Calculated properties

Q: What does SG4 give for CdY4Zn2Al (R-3m)?
A: The formation energy from the elements is -0.37 eV/atom.

Q: What does r²SCAN+D3(BJ) give for hexagonal Sn$_2$Al$_3$RhLa$_3$ (P$\bar{6}$2m, No. 189)?
A: The formation energy from the elements is -0.79 eV/atom.

Q: What does PBEsol give for cubic InAgLaSr (F$\bar{4}$3m, No. 216)?
A: The formation energy from the elements is -0.34 eV/atom.

Task: estimate the r²SCAN result for monoclinic Pt$_3$SnO$_8$ (C2/m, No. 12).
Answer: formation energy from the elements -0.93 eV/atom

Task: estimate the HSE06 result for tetragonal NbAlPb$_2$O$_6$ (I4/m, No. 87).
Answer: formation energy from the elements -2.16 eV/atom

Task: estimate the r²SCAN result for monoclinic Au$_3$Na$_3$H$_4$F$_2$ (Cm, No. 8).
Answer: formation energy from the elements -0.85 eV/atom

Task: estimate the PBEsol result for trigonal AlGa$_4$InP$_6$ (P3m1, No. 156).
Answer: formation energy from the elements -0.38 eV/atom

Task: estimate the r²SCAN+SOC result for tetragonal PbHgAu$_2$Te$_4$ (I$\bar{4}$2m, No. 121).
Answer: formation energy from the elements -0.10 eV/atom

Q: What does LDA give for half-Heusler SnCoTa?
A: The formation energy from the elements is -0.40 eV/atom.

Q: What does r²SCAN+D3(BJ) give for ZnIn2O4 (R3m)?
A: The formation energy from the elements is -1.72 eV/atom.

Q: What does mBEEF give for 2H delafossite copper gallium oxide?
A: The formation energy from the elements is -1.51 eV/atom.

Task: estimate the PBEsol result for monoclinic ordered Rb$_{1.25}$K$_{0.75}$S (Pm, No. 6).
Answer: formation energy from the elements -1.04 eV/atom